Mn4NiZn5 (space group No. 65), +2% biaxial strain in the (001) plane; PBEsol; a-axis length: 4.206 Å; lattice parameter b: 21.00 Å; c: 2.830 Å; mass per unit volume: 8.043 g/cm3; mean nearest-neighbour (NN) spacing: 2.509 Å; min. Mn–1NN distance: 2.540 Å
Fe4N (space group Pm-3m); PET-OMat-S (machine-learned potential) (remark: without LO-TO splitting); highest-frequency Γ mode without LO–TO splitting: 588 cm-1
EuTe (space group No. 225), -1% uniaxial strain along [111]; PET-OMat-S (machine-learned potential); strain-induced change in total energy: 0.445 meV/atom; axial stress under uniaxial loading (tensile positive): -0.391 GPa
SnO2 (space group No. 137); PW91 (remark: without LO-TO splitting); highest-frequency Γ mode without LO–TO splitting: 687 cm-1; vs experimental value: SnO2 (rutile, P42/mnm): highest zone-centre phonon 782 cm⁻¹ (single crystal, B2g, Raman active)